DFT results

Task: estimate the r²SCAN+rVV10//rev-vdW-DF2 result for the reaction Ru(dmbd)(CO)3* → Ru(CH3C(CH)C(CH2)CH3)(CO)3* + H* on Ru(0001) precovered with 10.1 H per nm² (1.59 nm² cell, dmbd: 2,3-dimethylbutadiene) (remark: the same calculation in rev-vdW-DF2 missed its lab check on clean surfaces' barriers; the search may have missed a lower arrangement of the layer; it binds differently on the clean surface).
Answer: transition-state energy relative to that on the clean surface, both referenced to the gas phase 1.25 eV